rubidium lanthanum palladium oxide (RbLaPdO3) (No. 12) | r²SCAN | ⟨V_Bader⟩(Rb): 24.6 Å3 | ⟨V_Bader⟩(La): 18.4 Å3 | ⟨V_Bader⟩(Pd): 17.4 Å3 | ⟨V_Bader⟩(O): 13.8 Å3
intermetallic La2Ni7 (No. 166) | r²SCAN | ⟨V_Bader⟩(La): 19.3 Å3 | ⟨V_Bader⟩(Ni): 13.3 Å3
LaPd4In2Al (R-3m) | r²SCAN | ⟨V_Bader⟩(La): 22.9 Å3 | ⟨V_Bader⟩(Pd): 21.9 Å3 | ⟨V_Bader⟩(In): 18.4 Å3 | ⟨V_Bader⟩(Al): 7.7 Å3
C16H18S2 (No. 2) | r2SCAN+rVV10 | ⟨V_Bader⟩(C): 10.4 Å3 | ⟨V_Bader⟩(H): 6.4 Å3 | ⟨V_Bader⟩(S): 25.4 Å3
rubidium plutonium tantalum oxide (Rb2PuTa2O7) (No. 139) | r2SCAN+U | ⟨V_Bader⟩(Rb): 24.4 Å3 | ⟨V_Bader⟩(Pu): 18.4 Å3 | ⟨V_Bader⟩(Ta): 9.3 Å3 | ⟨V_Bader⟩(O): 13.5 Å3
intermetallic Fe4RhIr (No. 12) | r²SCAN | ⟨V_Bader⟩(Fe): 10.8 Å3 | ⟨V_Bader⟩(Rh): 16.0 Å3 | ⟨V_Bader⟩(Ir): 18.1 Å3
SrPdZn (P63/mmc) | r²SCAN | ⟨V_Bader⟩(Sr): 19.9 Å3 | ⟨V_Bader⟩(Pd): 30.4 Å3 | ⟨V_Bader⟩(Zn): 21.5 Å3
zinc oxide (ZnO) (No. 61) | r²SCAN | ⟨V_Bader⟩(Zn): 11.0 Å3 | ⟨V_Bader⟩(O): 13.8 Å3
intermetallic MnCu8Zn2 (No. 2) | r²SCAN | ⟨V_Bader⟩(Mn): 11.3 Å3 | ⟨V_Bader⟩(Cu): 12.2 Å3 | ⟨V_Bader⟩(Zn): 11.9 Å3
Ra2CmSbO6 (Fm-3m) | r²SCAN | ⟨V_Bader⟩(Ra): 26.0 Å3 | mean Bader volume per curium atom: 16.3 Å3 | ⟨V_Bader⟩(Sb): 9.0 Å3 | ⟨V_Bader⟩(O): 14.0 Å3
PrBi2O4Cl (No. 123) | r²SCAN | ⟨V_Bader⟩(Pr): 16.3 Å3 | ⟨V_Bader⟩(Bi): 20.4 Å3 | ⟨V_Bader⟩(O): 13.8 Å3 | ⟨V_Bader⟩(Cl): 29.4 Å3
intermetallic Zr2Pd3Zn2 (No. 12) | r²SCAN | ⟨V_Bader⟩(Zr): 14.5 Å3 | ⟨V_Bader⟩(Pd): 20.0 Å3 | ⟨V_Bader⟩(Zn): 15.0 Å3